Simulation summary

* K3Co2PaO6 (C2/m): r2SCAN+U shifted to the HSE06 gap refractive index at 589 nm (perpendicular to the ab plane) 1.87, refractive index at 589 nm (along b) 1.97, refractive index at 589 nm (along a) 1.97
* Rh3Ga (Imm2): DFT (r2SCAN) colour CIELAB (L*) 85, colour CIELAB (a*) -1, colour CIELAB (b*) 1, colour CIELAB (C*) 2
* La3CuN3 (P4/mmm): DFT (r2SCAN) elastic constant (C11) 201 GPa, elastic constant (C12) 80.7 GPa, elastic constant (C13) 66.5 GPa, elastic constant (C33) 271 GPa, elastic constant (C44) 49.3 GPa, elastic constant (C66) 74.7 GPa
* BiCuPdTe3 (P212121): r2SCAN+rVV10 calculated band gap 0.39 eV
* HfNiRhPt (Pmmm): DFT (r2SCAN) states at Fermi level with spin-orbit coupling 0.42 per eV per atom, cohesive energy with spin-orbit coupling 6.12 eV/atom
* BaMg2InSn (P4/nmm): DFT (r2SCAN) plasma frequency 3.74 eV, rms Fermi velocity 7.16 ×10⁵ m/s, resistivity times mean free path 30.1 ×10⁻¹⁶ Ω m², lowest plasma frequency 1.19 eV, highest plasma frequency 4.51 eV, resistivity times mean free path along best axis 21.3 ×10⁻¹⁶ Ω m²
* Zr2CuGa3 (P63/mmc): DFT (r2SCAN) electrons per atom (filled shells, Zr 4d) 3.1, band centre from the Fermi level (filled shells, Zr 4d) -1.86 eV, electrons per atom (filled shells, Cu 3d) 9.7, band centre from the Fermi level (filled shells, Cu 3d) -3.50 eV, electrons per atom (filled shells, Ga 4s) 1.0, band centre from the Fermi level (filled shells, Ga 4s) -7.19 eV
* CuBr2 (copper dibromide) (C2/m): r2SCAN+rVV10 hole mass (at 29° from the normal to the ab plane) 1.1 m_e, hole mass (along b) 1.5 m_e, hole mass (at 29° from a) 18 m_e